DFT results

| compound | case | functional | average N–O bond length (2 bonds of the defect N, 80-site supercell, single k-point) [Å] | d_min(Li–O) at the defect (80-atom host supercell, 1 k-point) [Å] | net integrated spin magnetization [Bohr magnetons] |
|---|---|---|---|---|---|
| beta-gallium(III) oxide | N_O-Li_Ga, C1-symmetric configuration at the O (CN 3) and Ga (CN 4) positions, charge +2 | DFT (r2SCAN) | 1.348 | 1.745 | 1 |